## Rb3V(PO4)2 [P-3m1]
r2SCAN+U results
CBM effective mass: 5.10 m_e

## orthorhombic La₅Si₃N₉ [No. 64]
r2SCAN results
CBM effective mass: 1.80 m_e

## trigonal Pr₂O₂S [No. 164]
r2SCAN results
CBM effective mass: 0.67 m_e

## trigonal GaNaSbH [No. 156]
r2SCAN results
CBM effective mass: 0.25 m_e

## orthorhombic NbSr₂RbO₅ [No. 71]
r2SCAN results
CBM effective mass: 1.60 m_e

## CsSc(CO3)2 [C2/c]
r2SCAN results
CBM effective mass: 1.20 m_e

## monoclinic ZnBa₂O₃ [No. 15]
r2SCAN results
CBM effective mass: 0.42 m_e

## orthorhombic MgGaO₄B [No. 62]
r2SCAN results
CBM effective mass: 0.43 m_e

## NaCaF3 [Pnma]
r2SCAN results
CBM effective mass: 0.58 m_e

## monoclinic ZrBr₄ [No. 13]
r2SCAN+rVV10 results
CBM effective mass: 3.80 m_e

## monoclinic K₂PdN₄O₁₂ [No. 14]
r2SCAN results
CBM effective mass: 41.00 m_e

## cubic Hf₃GeO₈ [No. 215]
r2SCAN results
CBM effective mass: 1.70 m_e

## SnGeOF2 [C2/m]
r2SCAN+rVV10 results
CBM effective mass: 1.20 m_e

## rhombohedral RaLi₄As₂ [No. 166]
r2SCAN results
CBM effective mass: 0.41 m_e

## orthorhombic TaZn₂N₃ [No. 36]
r2SCAN results
CBM effective mass: 0.79 m_e

## monoclinic RhCa₂SbO₆ [No. 14]
r2SCAN results
CBM effective mass: 1.80 m_e

## rhombohedral WCa₂SrO₆ [No. 146]
r2SCAN results
CBM effective mass: 7.10 m_e

## Li3Nb7O19 [P63/m]
r2SCAN results
CBM effective mass: 0.85 m_e

## orthorhombic InEu₂SbO₇ [No. 74]
r2SCAN results
CBM effective mass: 9.20 m_e

## NaTl3VCl6 [R-3m]
r2SCAN+U+rVV10 results
CBM effective mass: 0.63 m_e

## rhombohedral V₂TlKBr₈ [No. 148]
r2SCAN+U+rVV10 results
CBM effective mass: 15.00 m_e

## Na3MnF6 [P21/c]
r2SCAN+U results
CBM effective mass: 17.00 m_e

## monoclinic KCs₃Sb₂O₅ [No. 8]
r2SCAN+rVV10 results
CBM effective mass: 1.70 m_e

## triclinic C₁₂H₁₀Cl₂HgN₂ [No. 2]
r2SCAN+rVV10 results
CBM effective mass: 2.30 m_e

## monoclinic SnZnCu₂Se₃S [No. 8]
HSE06 + spin-orbit coupling results
CBM effective mass: 0.12 m_e

## orthorhombic C₅H₂Cl₂N₄ [No. 19]
r2SCAN+rVV10 results
CBM effective mass: 3.50 m_e

## trigonal Rb₂FrBr₃ [No. 164]
r2SCAN+rVV10 results
CBM effective mass: 0.38 m_e

## orthorhombic langbeinite-type K₂Cd₂S₃O₁₂
r2SCAN results
CBM effective mass: 0.57 m_e

## TiNb2O7 [Cm]
r2SCAN results
CBM effective mass: 0.95 m_e

## triclinic PdCo₂KBr₈ [No. 2]
r2SCAN+U+rVV10 results
CBM effective mass: 8.10 m_e

## Na2Mg2NiH6 [Pnma]
r2SCAN results
CBM effective mass: 0.61 m_e

## triclinic C₁₆H₁₅N₃O₄ [No. 2]
r2SCAN+rVV10 results
CBM effective mass: 12.00 m_e